DFT results

crystal, space group, case, functional, remark, result
Hg2Cd3SeS4, I-4m2, (001) slab, DFT (r2SCAN), may be polar, surface energy 1.23 J/m²
Sm2Ir3Ge5, Ibam, -, DFT (r2SCAN), -, density 11.27 g/cm³; energy above competing phases -24 meV/atom; states at Fermi level 0.34 per eV per atom
CrTiTe4, C2/m, -, DFT (r2SCAN), the magnetic order is undecided, largest atomic moment 2.98 μB; magnetisation 0.18 T; size of the spin polarisation at Fermi level 34 %; lead of parallel spins over the best other order 0.0 meV per magnetic atom
SrZnAsF, P4/nmm, -, AMSET (on r²SCAN's bands), -, mobility of electrons in the cell 86.7 cm²/(V s); mobility of holes in the cell 23.0 cm²/(V s)
La3FeO6, Cmc2_1, -, hybrid DFT (HSE06), -, calculated least direct gap 4.73 eV
Ga2GeSe, I-42d, -, DD-r²SCANH with spin-orbit coupling, -, excess of the least direct gap over the band gap by DD-r2SCANH 0.00 eV
Co2Al3, P-3m1, -, DFT (r2SCAN), -, shear modulus 89 GPa; Young's modulus 217 GPa
Fe2Ir, I4/mmm, -, DFT (r2SCAN), -, formation energy -0.17 eV per atom
CeHfF7, P2_1, -, r²SCAN+rVV10, -, volume 16.5 Å³ per atom
FeCo8, I4/mmm, -, DFT (r2SCAN), -, shear modulus 81 GPa; Young's modulus 215 GPa
Mg2RuO4, P4122, -, hybrid DFT (HSE06), -, formation energy -2.06 eV per atom
Dy2Al3Si2, C2/m, -, anisotropic Eliashberg theory in r²SCAN, -, superconducting temperature by anisotropic Eliashberg theory in r2SCAN 0.0 K
inverse spinel NiAl2O4, Imma, -, r²SCAN+U, -, volume 9.5 Å³ per atom
AgIn3P2Se2, P-4m2, -, hybrid DFT (HSE06), -, calculated least direct gap 0.94 eV
ZrGeO4, I4_1/a, -, G0W0 with the Bethe-Salpeter equation (from r²SCAN), -, energy of the lowest direct exciton by G0W0 and the Bethe-Salpeter equation 5.78 eV; calculated binding energy of the exciton that the optical gap counts 0.70 eV
CdIn2SiAs4, I-4, -, DFT (r2SCAN), -, net magnetic moment 0.00 μB per atom